DFT results

Q: What does HSE12s give for a neutral missing Ga atom in BaGaZn in Pnma, #62 (24-atom host supercell)?
A: The DOS within ~0.4 eV of EF is 0.512 states/eV per atom.

Q: What does DFT-PBEsol give for Ba2LaNbO6 in R-3?
A: The computed largest energy gap near the Fermi level is 3.220 eV and the computed highest occupied to lowest unoccupied eigenvalue gap is 3.220 eV.

Task: estimate the MACE-MPA-0 (machine-learned potential) result for Hf substituting for V (site 1 of 3) in V5Mo in P-3m1 (1 in 30).
Answer: substitutional energy 1.10 eV

Q: What does DFT-r2SCAN give for the (100) surface of Pd7V in I4/mmm, #139 (9.7 Å thick film) (remark: doubtful)?
A: The surface energy per unit area is 1.77 J/m².

Q: What does PET-OMAD-S (machine-learned potential) give for Ag2BaGaGe in P4/nmm, #129?
A: The elastic constant C44 is 28.75 GPa, the Poisson's ratio νH in the Hill approximation is 0.329, the polycrystalline longitudinal elastic wave velocity vl is 3.504 km s⁻¹, the transverse elastic wave velocity in the polycrystal is 1.768 km s⁻¹ and the θD from elastic constants is 209.6 K.

Q: What does DFT-r2SCAN give for a neutral missing O atom (site 3 of 3) in ordered Hf0.25Zr0.75O2 in C222, #21 (vs. pure elements, 36 atoms/cell)?
A: The energy of formation is 6.75 eV.

Q: What does PET-OMat-S (machine-learned potential) give for MgLaAg2 in P63/mmc?
A: The elastic constant C44 is 16.69 GPa, the Poisson's ratio νH in the Hill approximation is 0.356, the polycrystalline longitudinal elastic wave velocity vl is 3.469 km s⁻¹, the transverse elastic wave velocity in the polycrystal is 1.639 km s⁻¹ and the θD from elastic constants is 189.3 K.

Q: What does DFT-PBEsol give for the (100) surface of Co3W in Pmmn, #59 (4.0 Å thick film)?
A: The DOS within ~0.2 eV of EF is 1.065 states/eV per atom, the spin polarisation of the electronic states near the Fermi level is -43.34 % and the largest atomic spin magnetic moment is 0.994 Bohr magnetons.

Q: What does PBEsol+DMFT give for a substitutional Nb impurity at the Ge site in orthorhombic germanium selenide (with 6.25% niobium)?
A: The highest long-lived on-site d-electron moment in the paramagnetic (PM) phase is 2.551 Bohr magnetons and the max. instantaneous d moment is 2.829 Bohr magnetons.

Task: estimate the DFT (LDA) result for Na2SnI4 in Cmmm.
Answer: E_f -1.24 eV per atom

Task: estimate the rev-vdW-DF2 result for an isolated sheet of PtSeTe in P-3m1, #164 (2L).
Answer: vacuum work function 5.25 eV

Q: What does r2SCAN+rVV10 give for the (11-20) surface of AuCoO2 in R-3m, #166 (10.0 Å thick film)?
A: The surface energy per unit area is 1.66 J/m².

Q: What does GAM give for the (10-10) surface of AlPd2Sr in P63/mmc, #194 (11.3 Å thick film)?
A: The computed band gap Eg is 0.00 eV.

Q: What does DFT-r2SCAN give for GaIr2Ti in P4/mmm, #123?
A: The DOS within ~0.4 eV of EF is 0.456 states/eV per atom.

Q: What does PBEsol+DMFT give for the (010) surface of FeSi2Ti2 in C2/m, #12 (5.6 Å thick film)?
A: The highest long-lived on-site d-electron moment in the paramagnetic (PM) phase is 1.779 Bohr magnetons and the max. instantaneous d moment is 2.240 Bohr magnetons.

Q: What does SevenNet-0 (machine-learned potential) give for PdTa in P4/mmm, #123 (remark: without LO-TO splitting)?
A: The ω_max(Γ) is 108 cm^-1.

Q: What does DFT-PBEsol give for the (100) surface of Rb2VCl3F in Immm (4.2 Å film) (remark: not the ground state)?
A: The largest atomic spin magnetic moment is 2.180 Bohr magnetons.

Q: What does DFT-PBEsol give for the (100) surface of OsSi3Th in I4mm, #107 (10.5 Å thick film)?
A: The surface energy per unit area is 1.72 J/m².

Task: estimate the DFT-HSE06 result for the (100) surface of AuBa in Pnma, #62 (8.3 Å thick film).
Answer: DOS within ~0.2 eV of EF 0.662 states/eV per atom

Task: estimate the r2SCAN+D3(BJ)-ATM result for a neutral missing Pd atom (12-fold site) in GePd5Sn in P4/mmm, #123 (28-atom host supercell).
Answer: DOS within ~0.4 eV of EF 0.243 states/eV per atom

Q: What does optB88-vdW give for a substitutional As impurity at the Te site (next to 3 Ta) in Se6TaTe2W3 in P3m1, #156 (1 of 6 replaced)?
A: The DOS within ~0.4 eV of EF is 0.267 states/eV per atom.

Q: What does r2SCAN+rVV10 give for As2STi5 in Pbam, #55 (remark: doubtful: it includes the strain energy of another functional's geometry)?
A: The E_f is -1.11 eV per atom.

Task: estimate the DFT-r2SCAN result for a substitutional O impurity at the N site in Al4NP3 in Cm, #8 (with 25% oxygen).
Answer: cell length a 12.12 Å, b-axis length 3.752 Å, c-axis lattice parameter 6.356 Å and change in cell volume per atom 1.395 %

Q: What does r2SCAN+D3(BJ) give for an isolated sheet of C3NH5Br in P-1, #2 (1L nanosheet) (remark: doubtful)?
A: The mh* (harmonic average over directions) is 3.649 m_e.